Calculated properties

| Crystal | Space group | Case | Functional | Remark | Calculated bandgap energy [eV] |
|---|---|---|---|---|---|
| (11-20) YIr2O6 surface | P-31m | 10.4 Å thick film | DFT (LDA) | not the ground state; doubtful: the cells may differ in a second way, such as a distortion that only some of them made, so their differences needn't come from the stated change | 0.00 |
| Co2Pd | P-62m | - | hybrid DFT (HSE06) | - | 0.00 |
| (010) Rb2Na3Br5 surface | C2/m | 6.7 Å thick film | hybrid DFT (HSE06) | - | 4.37 |
| Ga2Se5 | C2/m | - | DD-RSH-CAM | - | 1.96 |